formula & symmetry & system & theory & result \\
\hline
C10H6N2O4 & P-1 & at 4.5 GPa & r²SCAN+D3(BJ) & lattice constant a 6.559 Å; lattice constant b 7.039 Å; lattice constant c 8.774 Å; density 1.993 g/cm³; mean distance to the nearest neighbour 1.173 Å; change in volume -16.95 % \\
hexagonal Cr3AlN2 & P63/mmc & in the unit cell of Ti3AlN2 & MS0 & net moment 1.32 μB per atom \\
rhombohedral ordered Mo1.5W1.5Si & R32 & - & PBEsol & density of states within about 0.2 eV of the Fermi level 0.452 states/eV per atom \\
Ag2HgSnSe3Te & Cm & - & N12 & computed band gap 0.00 eV \\
hexagonal SnHBr3 & P63 & - & GLLB-SC & hole mass (harmonic mean over directions) 3.083 m_e \\
orthorhombic Au6Cu2Zn & Fmmm & - & PET-OMat-S (machine-learned potential) & energy of formation -0.10 eV per atom \\
CdHg3Zn3Se7 & R3m & - & HSE06 & computed band gap 0.66 eV \\
ilmenite-type magnesium metastannate & R-3 & - & rigid-ion Morse (force field) & elastic constant C44 53.89 GPa; Poisson's ratio (Hill average) 0.301; longitudinal speed of sound in a polycrystal 6.606 km/s; transverse speed of sound in a polycrystal 3.525 km/s; elastic Debye temperature 520.1 K \\